Formula & Symmetry & Case & Theory & Remark & Result \\
\hline
beta-FeSO$_4$ & - & temperature: 600 K & r²SCAN+U & - & median free path (heat carriers) 4.5 nm; median speed (heat carriers) 2.9 km/s; median lifetime (heat carriers) 1.5 ps \\
C16H6O8Pb2 & C2/m & electrons & HSE06 with spin–orbit coupling & - & Seebeck coefficient at 300 K (doping 1e+18 per cm³) -547 μV/K; Seebeck coefficient at 300 K (doping 1e+19 per cm³) -349 μV/K; Seebeck coefficient at 300 K (doping 1e+20 per cm³) -154 μV/K; Seebeck coefficient at 300 K (doping 1e+21 per cm³) -43 μV/K \\
tetragonal FeThAsN & P4/nmm, #129 & temperature: 600 K & DFT-r2SCAN & - & median speed (heat carriers along the best direction) 1.8 km/s; median lifetime (heat carriers along the best direction) 9.7 ps \\
monoclinic AgAsO$_2$ & C2, #5 & - & DFT-r2SCAN & without LO-TO splitting & highest zone-center phonon 775 cm⁻¹ \\